monolayer of NbOCl2 isostructural with NbOI2, at +4% strain along the halogen-bridged axis with the other axis held, uniform polarization reversal at fixed lattice, s is the path length over all atoms; r2SCAN+rVV10 (remark: not checked against measurements); polar metal displacement dM along the metal–oxygen chain at reaction coordinate s = 0.04 Å: 0.10 Å; polar metal displacement dM along the metal–oxygen chain at reaction coordinate s = 0.09 Å: 0.08 Å; polar metal displacement dM along the metal–oxygen chain at reaction coordinate s = 0.13 Å: 0.05 Å; polar metal displacement dM along the metal–oxygen chain at reaction coordinate s = 0.18 Å: 0.02 Å; polar metal displacement dM along the metal–oxygen chain at reaction coordinate s = 0.24 Å: 0.00 Å